Calculated properties

* product complex of the gas-phase protolysis RuCp2 + CH3OH → Ru(CH3O)Cp + CpH, total electron spin 0: ωB97M-V//ωB97X-D3(BJ) (remark: not checked against measurements) H_rel (298 K, separated reactants as zero) 151.6 kJ mol⁻¹
* aqueous-phase reaction of HF2⁻ with SiH2(OH)-SiF3 (Si cluster model) that breaks the Si-Si bond, with 3 extra explicit water molecules and 1 M etchant, via an associative route: B3LYP-D4/C-PCM (remark: this method missed its lab check) Gibbs free energy rise ΔG (25 °C, between the two barrier-defining points of ωB97M-V) 25.3 kJ mol⁻¹
* gaseous Co(dmp)3, dmp: 3-dimethylaminopropyl: r²SCAN-D4//PBE0-D3(BJ) (remark: a ground state's spin is unsure) ΔEST (ET − ES) 14.3 kJ mol⁻¹
* amorphous InGaZnO4 of low density (5.53 g/cm³), Zn atom (bonded to 4 O; 3.45 Å from the defect) at an O vacancy holding one H (charge +1; as H on metal; the missing O was bonded to 1 Ga and 2 Zn; nearest metals Ga at 1.7 Å, Zn at 1.8 Å, Zn at 2.4 Å, Zn at 3.3 Å and Zn at 3.4 Å): LAK on r²SCAN geometries (remark: such values missed their lab check; a learned potential made the glass) zinc-67 quadrupolar coupling C_Q 32.8 MHz
* a-InGaZnO (In:Ga:Zn = 1:1:4), O atom (bonded to 1 In and 3 Zn; 3.53 Å from the defect) at interstitial H (charge -1; as H on metal; nearest metals Zn at 1.7 Å, In at 2.0 Å, Zn at 2.4 Å, Zn at 3.1 Å and Ga at 3.3 Å): r2SCAN (remark: such values missed their lab check; a learned potential made the glass; usually not the lowest form at this charge) C_Q (e²qQ/h) of ¹⁷O 1.80 MHz, ηQ 0.71
* aqueous [Co(C5H5N)(H2O)5]²⁺ ion, octahedral, quartet, ligand bound by 1 ring N; ligand, in any protonation state: pyridine: B3LYP-D4/C-PCM with 12 explicit outer waters average Co–N(ring) bond length 2.128 Å, mean bond length ⟨Co–Ow⟩ 2.156 Å, number of hydrogen bonds accepted from the solute by outer-shell water molecules 10, number of H-bonds accepted from outer-shell waters 4
* the reaction Rh(CH2CHCH2)(CH2CCH2)* → Rh(CH2CHCH2)* + CH2CCH2* on Si-terminated MnP-type RhSi(011) (axes b < a < c): RPBE//rev-vdW-DF2 Ea from the adsorbed reactant 0.82 eV
* bare Mo(110), reaction Ti(NMe2)4 → C8H23N4Ti* + H* (by C-H scission; Ti(NMe2)4 = tetrakis(dimethylamido)titanium), 1.12 nm² cell, gas at 10 Pa: transition-state theory on optB88-vdW//r²SCAN+rVV10 (remark: r2SCAN+rVV10 missed its lab check on sticking probabilities) log10(net TOF / s⁻¹) at 150 °C, without competing reactions 4.2, log10(net TOF / s⁻¹) at 250 °C, without competing reactions 4.2, log10(net TOF / s⁻¹) at 350 °C, without competing reactions 4.1, log10(net TOF / s⁻¹) at 450 °C, without competing reactions 4.1
* orthorhombic Hf0.5Zr0.5O2 sandwiched between two TiN(111) electrodes with 5.6 extra O/nm², O atom (bonded to 3 Ti at 2.03 to 2.64 Å and 2 Hf at 2.14 to 2.27 Å; 2.3 Å from the defect's centre; 1.5 Å into the orthorhombic Hf0.5Zr0.5O2 from the electrode's outer plane that the polarization points towards) at F on O's site (2.0 Å into the orthorhombic Hf0.5Zr0.5O2 from the electrode's outer plane that the polarization points towards) in a stack: PBEsol ΔSCF on r²SCAN geometries (remark: atoms' shifts narrowly missed their lab check; one small model of the interface; the oxide has a head-to-head domain wall; the shift's zero is unsure by a few tenths of an eV) core-level O 1s binding-energy shift (relative to the mean line 3 to 5.5 Å from the metal in the orthorhombic Hf0.5Zr0.5O2 without the defect) -0.45 eV, initial-state part of the O 1s shift (relative to the mean line 3 to 5.5 Å from the metal in the orthorhombic Hf0.5Zr0.5O2 without the defect) -0.02 eV, final-state (screening) part of the O 1s shift (relative to the mean line 3 to 5.5 Å from the metal in the orthorhombic Hf0.5Zr0.5O2 without the defect) -0.43 eV
* rutile tin(IV) oxide, fluorine atom occupying an oxygen lattice site (FO), q = +1, defect density 1×10²⁰ cm⁻³, without phonon-carrier scattering, orientational average: HSE06 (partly with r²SCAN force constants) + T-matrix and Boltzmann transport (remark: the same calculation in r2SCAN missed its lab check on dopants that give free carriers; the defect's scattering is probably a little low) κL (300 K, defect IFC perturbation only) 43.7 W/mK
* β-Si3N4(0001) with 6.0 OH and 6.0 NH per nm², reaction O-H* + HfI4 → O-HfI3* + HI, 1.50 nm² cell, gas at 10 Pa: transition-state theory on rev-vdW-DF2//r²SCAN+rVV10 (remark: this method missed its lab check on sticking probabilities; a lower path may exist; the slab has a lower form) lg(k_rev/s⁻¹), T = 250 °C 3.5, log10 of the fraction of impinging molecules that react at 250 °C -6.8
* an isolated pair of neutral K and Pb atoms, lowest electronic state found, relative to the separate atoms: scalar-relativistic r²SCAN (remark: not checked against measurements; lacks spin-orbit coupling, which matters here) pair interaction energy at an interatomic distance of 1.6 Å 20.99 eV, pair interaction energy at an interatomic distance of 1.8 Å 10.42 eV, pair interaction energy at an interatomic distance of 2 Å 5.151 eV, pair interaction energy at an interatomic distance of 2.2 Å 2.301 eV, pair interaction energy at an interatomic distance of 2.4 Å 0.499 eV, pair interaction energy at an interatomic distance of 2.6 Å -0.523 eV
* CoSi2(111) terminating in a Si-Co-Si sandwich layer, without adsorbates, reaction MoO2Cl2 → MoOCl2* + O*, surface cell area 1.10 nm², p = 10 Pa: transition-state theory on rev-vdW-DF2//r²SCAN+rVV10 (remark: this method missed its lab check on sticking probabilities; a higher saddle may lie on the way; other bonds change too; the adsorbed molecule has a nearly broken bond; the product can fall back, so it assumes a further step that takes 1 s; with estimated vibrations) log10(net TOF / s⁻¹) at 150 °C, without competing reactions -6.6, log10(net TOF / s⁻¹) at 250 °C, without competing reactions -5.4, log10(net TOF / s⁻¹) at 350 °C, without competing reactions -4.6, log10(net TOF / s⁻¹) at 450 °C, without competing reactions -4.0
* interstitial O in amorphous In-Zn-O with an In/Zn atomic ratio of 1/1, at a site where it rests at charge 0 as a peroxide ion, with O bonded to In at 2.19 Å, In at 2.23 Å, In at 2.30 Å, and O bonded to Zn at 1.99 Å, In at 2.27 Å, Fermi level at the conduction band minimum, against ½O2: r2SCAN (remark: a learned potential made the glass; not checked against measurements, and a related check on crystals missed; one site in one model; includes a lasting rearrangement of the glass) E^f (q = -2) -0.31 eV
* a shorted capacitor of wurtzite Al0.67Sc0.33N (0001) between Re(0001) electrodes, 8 cation planes thick, ordered alloy with zigzag chains of the rarer cation, hcp Re strained to fit the film, abrupt single-domain model, at the interface that the polarization points toward: r²SCAN+rVV10 (remark: not checked against measurements) number of contacts per unit area between film Sc and electrode Re atoms 25.3 per nm², smallest interatomic separation between film-side Sc and electrode-side Re 2.66 Å, average Sc(film)–Re(electrode) bond length 3.61 Å, number of contacts per unit area between film Al and electrode Re atoms 21.7 per nm², smallest interatomic separation between film-side Al and electrode-side Re 2.87 Å, average Al(film)–Re(electrode) bond length 2.92 Å
* bare Ir(111), Cr atom (in C4CrO4; bonded to 4 C, and to 3 Ir of the surface) of reacted Cr(CO)6 (split into C4CrO4 (on Ir) and 2 × CO (on Ir)), coverage 0.98 per nm²: PBEsol ΔSCF on r²SCAN+rVV10 geometries (remark: its lab check passed, but had no case like this; its calibration, in a metal, may not carry over; other products may be lower; less sure for a transition metal in a compound) Fermi-referenced Cr 2p3/2 XPS binding energy calibrated to a single measured peak 573.80 eV
* rupture of the silicon-silicon bond of SiH2-SiH2 by the aqueous OH⁻ anion in the SiH2(SiH2)3 ring used to model amorphous silicon, reactants plus 3 explicit H2O, etchant conc. 1 M, direct non-adduct route: ωB97M-V/C-PCM//B3LYP-D4 (remark: this method missed its lab check) ΔG of the reactant complex vs. separated reactants (25 °C) 26.0 kJ mol⁻¹, free energy of activation for step 1 (Si-Si bond rupture with Si-O bond formation) relative to the separate reactants at 25 °C 49.9 kJ mol⁻¹, Gibbs free energy of the intermediate (bond cleaved, new group on the central atom) relative to the separated reactants at 25 °C -32.4 kJ mol⁻¹, G(TS2) − G(separated reactants) for H transfer at 25 °C -16.6 kJ mol⁻¹, Gibbs free energy change from the separated reactants to the product complex at 25 °C -122.0 kJ mol⁻¹
* gaseous SiH2(CH2Ph), name: (benzyl)dihydridosilicon: ωB97M-V//ωB97X-D3(BJ) (remark: not checked against measurements) adiabatic electron affinity EA_ad 1.54 eV
* bare Cu(111), band of the Cu-S stretch of S bonded to C and two Cu (mixed with the skeletal bend at S bonded to C and two Cu; skeletal bend at CH2 bonded to C and S; one mode per cell) at the reacting site after the step EtSH → SEt* + H* (EtSH dissociates at a bond to H), 0.9 nm² cell: rev-vdW-DF2 (remark: not checked against measurements; the product may have lower forms) IIR per cell (E ⊥ surface) 1.6 km/mol
* Hf0.5Zr0.5O2:(Ca,Nb) in the polar Pca2₁ phase, on 6.25% and 12.5% of cation sites respectively, 0 GPa, Hf13Zr13Nb4Ca2O64 quasirandom supercell, single configuration: r2SCAN (remark: not checked against measurements) lattice parameter a 5.275 Å, lattice constant b 5.045 Å, c-axis lattice parameter 5.088 Å
* wurtzite ZnO containing 50 at.% beryllium relative to total cations, 0 GPa, Zn24Be24O48 quasirandom supercell, single configuration: PBEsol (remark: not checked against measurements; functionals disagree widely) kt2 (electromechanical coupling) 2.0 %
* WSi2 (space group I4/mmm), antisite disorder, long-range order parameter 0.90, where 1 is ordered and 0 random, atoms at rest, averaged over directions: LDA + Kubo-Greenwood on PBEsol geometries (remark: not checked against measurements; the true value may be far higher, owing to localization; the host has few or slow carriers, so it may be off severalfold; spin-orbit coupling, which is left out, would probably raise it) ρ0 357 micro-ohm cm
* GeH4 on fluorinated m-HfO2(001) (7.6 bridging F/nm²), adsorbed as the whole molecule, 0.95 per square nanometre: r²SCAN+rVV10 (remark: one of several forms of this termination; the surface is metastable, as it has a lower form) distortion energy of the surface on adsorption 0.05 eV, energy cost of distorting the adsorbate from its free geometry to its adsorbed geometry 0.02 eV, adsorbate-surface interaction energy E_int at the adsorbed geometry -0.52 eV, Ec^nl contribution to E_ads -0.20 eV, ΔZPE_ads 0.05 eV, maximum harmonic frequency of the adsorbate 2214 cm-1
* gaseous PtMe2(cod), name: (1,5-cyclooctadiene)dimethylplatinum: ωB97X-D3(BJ) energy of zero-point vibrations 7.038 eV
* α-PbO2 phase of TiO2 with 6 tin in place of titanium per 8 formula units, 1 SQS cell, stress = 0: r²SCAN+rVV10 (remark: this method missed its lab check; these methods wrongly put other TiO2 phases below rutile; the α-PbO2-type cell's phonons weren't tested) total energy referenced to the rutile polymorph -11.1 meV per formula unit
* Ta(NH)Cl4 adsorbed on (10-11)-oriented ε-TaN terminated by nitrogen atoms: r²SCAN+rVV10//rev-vdW-DF2 (remark: the same calculation in rev-vdW-DF2 missed its lab check; a bond is so stretched that an adsorbate may be little more than its pieces; some starts fell apart, so it may be short-lived) ΔE_form (ref. Ta(s), HCl(g), NH3(g), H2(g)) -9.03 eV
* free-standing pristine monolayer 1H-MoS2, at 6% biaxial tension: HSE06+rVV10 on r²SCAN+rVV10 geometries HOMO energy relative to the vacuum level -6.12 eV, ε_LUMO relative to E_vac -5.25 eV
* interstitial O in amorphous In-Ga-O with an In/Ga atomic ratio of 2/1, site with a peroxide configuration at q = 0, O–Ga = 1.86 Å and O–In = 2.17 Å on one O, O–In = 2.22 and 2.52 Å on the other: r2SCAN (remark: a learned potential made the glass; not checked against measurements, and a related check on crystals missed; the RPA puts such levels lower in energy; one site in one model; includes a lasting rearrangement of the glass) (0/2-) defect level below the bottom of the conduction band 0.82 eV
* an extra Cu atom in amorphous SiOₓ with x = 1.5, Fermi level at mid-gap: HSE06 on r²SCAN geometries (remark: not checked against measurements; the glass is a bond-switching model) minimum-energy charge state q 1 e
* a-InGaZnO (In:Ga:Zn = 3:2:1), Ga atom (with a share of the trapped electrons; neighbours O at 1.87, 1.91 and 1.93 Å; nearest metal In at 2.68 Å; 1.56 Å from the defect) at an O vacancy holding one H (charge -1; as H on metal; the missing O was bonded to 3 In and 1 Ga; nearest metals Ga at 1.6 Å, In at 1.7 Å, In at 2.3 Å, In at 2.5 Å and Ga at 3.7 Å): r2SCAN (remark: a learned potential made the glass; it may ionize in a larger cell; metals trap two of the electrons, and in HSE06 such forms are almost never as stable as charge +1) change in atomic-sphere s occupancy Δns (same atom, with the defect minus without) 0.11
* t-Hf0.5Zr0.5O2:Dy (P42/nmc) with 18.8% Dy on the cation sublattice and 4.69% charge-compensating V_O on the O sublattice, 0 GPa, Hf13Zr13Dy6O61 quasirandom supercell, single configuration: r2SCAN (remark: the same calculation in r2SCAN+rVV10 missed its lab check; the tetragonal cell is distorted, and is tetragonal only on average; nearer to cubic than to tetragonal) mean static k value at fixed strain 30.9, smallest principal component of the clamped static dielectric tensor 27.2, median principal value of the static relative permittivity tensor, constant strain 28.1, largest principal static dielectric constant at fixed strain 37.3
* corundum-type gallium sesquioxide, interstitial iron atom (Fe_i), defect charge +2, spin moment 4 μB, concentration 1·10²⁰ cm⁻³, neglecting scattering by free electrons and holes: PBEsol (partly with r²SCAN force constants) + T-matrix and Boltzmann transport (remark: the same calculation in r2SCAN missed its lab check on dopants that give free carriers; the defect's scattering is probably a little low; leaves out scattering by the defect's spin or reorientation) mean phonon-defect scattering rate at 1.5 THz (force-constant perturbation only) 8.9 ns⁻¹, mean phonon-defect scattering rate at 2 THz (force-constant perturbation only) 34 ns⁻¹, mean phonon-defect scattering rate at 3 THz (force-constant perturbation only) 210 ns⁻¹, mean phonon-defect scattering rate at 4 THz (force-constant perturbation only) 130 ns⁻¹, mean phonon-defect scattering rate at 6 THz (force-constant perturbation only) 150 ns⁻¹, mean phonon-defect scattering rate at 8 THz (force-constant perturbation only) 210 ns⁻¹